First-principles data

| Crystal | Case | Method | Remark | Total electron-impact ionization cross section at 70 eV [Å²] | Total electron-impact ionization cross section at 100 eV [Å²] | Total electron-impact ionization cross section at 200 eV [Å²] | Total electron-impact ionization cross section at 500 eV [Å²] | Total electron-impact ionization cross section at 1000 eV [Å²] |
|---|---|---|---|---|---|---|---|---|
| gaseous Cu(hfac) | name: (hexafluoroacetylacetonato)copper | binary-encounter-Bethe (BEB) theory on G0W0 levels//ωB97X-D3(BJ) | not checked against measurements | 20.6 | 21.9 | 20.2 | 13.5 | 8.71 |
| gaseous PS2 | name: phosphorus disulfide | binary-encounter-Bethe (BEB) theory on G0W0 levels//ωB97X-D3(BJ) | not checked against measurements | 11.1 | 10.2 | 7.53 | 4.16 | 2.46 |
| gaseous TiCp(OMe)3 | name: (cyclopentadienyl)trimethoxotitanium | binary-encounter-Bethe (BEB) theory on G0W0 levels//ωB97X-D3(BJ) | not checked against measurements | 30.6 | 30.1 | 24.4 | 14.6 | 8.91 |
| gaseous SbMe2(OSiMe3) | name: dimethyl(trimethylsiloxo)antimony | binary-encounter-Bethe (BEB) theory on G0W0 levels//ωB97X-D3(BJ) | not checked against measurements | 26.0 | 24.9 | 19.3 | 11.1 | 6.66 |
| gaseous GeH2(C2H4) | name: (ethylene)dihydridogermanium | binary-encounter-Bethe (BEB) theory on G0W0 levels//ωB97X-D3(BJ) | not checked against measurements | 10.8 | 10.1 | 7.50 | 4.21 | 2.50 |
| gaseous MoCl(CO)5 | name: pentacarbonylchloromolybdenum | binary-encounter-Bethe (BEB) theory on G0W0 levels//ωB97X-D3(BJ) | not checked against measurements | 23.9 | 23.8 | 19.7 | 12.0 | 7.37 |
| gaseous TiF2Cl | name: chlorodifluorotitanium | binary-encounter-Bethe (BEB) theory on G0W0 levels//ωB97X-D3(BJ) | not checked against measurements | 8.72 | 8.88 | 7.60 | 4.77 | 2.98 |
| gaseous Zr(NH2)3(NMe2) | name: triamido(dimethylamido)zirconium | binary-encounter-Bethe (BEB) theory on G0W0 levels//ωB97X-D3(BJ) | not checked against measurements | 23.1 | 22.4 | 17.8 | 10.4 | 6.32 |
| gaseous Co(CF3)(CO)4 | name: tetracarbonyl(trifluoromethyl)cobalt | binary-encounter-Bethe (BEB) theory on G0W0 levels//ωB97X-D3(BJ) | not checked against measurements | 19.1 | 20.2 | 18.3 | 12.1 | 7.69 |
| gaseous Ru(C4H6)(CO)2 | name: (butadiene)dicarbonylruthenium | binary-encounter-Bethe (BEB) theory on G0W0 levels//ωB97X-D3(BJ) | not checked against measurements | 23.1 | 22.7 | 18.4 | 11.0 | 6.75 |
| gaseous WCl5(thf) | name: pentachloro(tetrahydrofuran)tungsten | binary-encounter-Bethe (BEB) theory on G0W0 levels//ωB97X-D3(BJ) | not checked against measurements | 35.2 | 33.9 | 26.5 | 15.4 | 9.26 |
| gaseous Te(OH)(OEt) | name: ethoxo(hydroxo)tellurium | binary-encounter-Bethe (BEB) theory on G0W0 levels//ωB97X-D3(BJ) | not checked against measurements | 14.7 | 14.3 | 11.4 | 6.68 | 4.05 |
| gaseous V(OH)(OEt)3 | name: triethoxo(hydroxo)vanadium | binary-encounter-Bethe (BEB) theory on G0W0 levels//ωB97X-D3(BJ) | not checked against measurements | 28.7 | 28.6 | 23.5 | 14.2 | 8.73 |
| gaseous GaHF | name: fluorohydridogallium | binary-encounter-Bethe (BEB) theory on G0W0 levels//ωB97X-D3(BJ) | not checked against measurements | 4.71 | 4.81 | 4.26 | 2.86 | 1.87 |
| gaseous GeI2 | name: diiodogermylene | binary-encounter-Bethe (BEB) theory on G0W0 levels//ωB97X-D3(BJ) | not checked against measurements | 14.9 | 13.4 | 9.52 | 5.12 | 3.00 |
| gaseous CrO2I2 | name: diiododioxochromium | binary-encounter-Bethe (BEB) theory on G0W0 levels//ωB97X-D3(BJ) | not checked against measurements | 16.3 | 15.7 | 12.4 | 7.31 | 4.45 |
| gaseous CF2=CFCH=CH2 | name: 1,1,2-trifluoro-1,3-butadiene | binary-encounter-Bethe (BEB) theory on G0W0 levels//ωB97X-D3(BJ) | not checked against measurements | 11.1 | 11.5 | 9.93 | 6.27 | 3.92 |
| gaseous GeCl2(PMe3) | name: dichloro(trimethylphosphine)germanium | binary-encounter-Bethe (BEB) theory on G0W0 levels//ωB97X-D3(BJ) | not checked against measurements | 24.6 | 23.2 | 17.5 | 9.91 | 5.91 |
| gaseous MoHCl4 | name: tetrachlorohydridomolybdenum | binary-encounter-Bethe (BEB) theory on G0W0 levels//ωB97X-D3(BJ) | not checked against measurements | 18.9 | 18.2 | 14.1 | 8.11 | 4.87 |
| gaseous GeH2Br | name: bromogermyl radical | binary-encounter-Bethe (BEB) theory on G0W0 levels//ωB97X-D3(BJ) | not checked against measurements | 8.94 | 8.20 | 5.97 | 3.28 | 1.93 |